1. Pt migration along the Σ5 (210)[001] symmetric tilt grain boundary in fcc Ir: DFT-r2SCAN (remark: this method missed its lab check) energy of the substitutional Pt above the most stable state of Pt there 0.00 eV, energy of the pair of substitutional Pt and a vacancy on Ir sites above the most stable state of Pt there 1.28 eV, energy of the Pt interstitial or interstitialcy above the most stable state of Pt there 1.95 eV